Simulation summary

Calculations on the band of the antisymmetric deformation of CH3 bonded to O (3 modes per cell) at the reacting site after the step Si-H* + Si(nPr)(OMe)3 → Si-Si(nPr)(OMe)2* + MeOH on Si(100)-(2×1), with one H on each dimer atom (1.2 nm² cell) with rev-vdW-DF2 (remark: the product may have lower forms) yield an intensity-weighted ⟨ν̃_harm⟩ of 1438 cm^-1.
Calculations on B2 ScAl [Pm-3m] (r2SCAN structure) with r2SCAN meta-GGA yield an average Fermi velocity of 5.39 ×10⁵ m/s.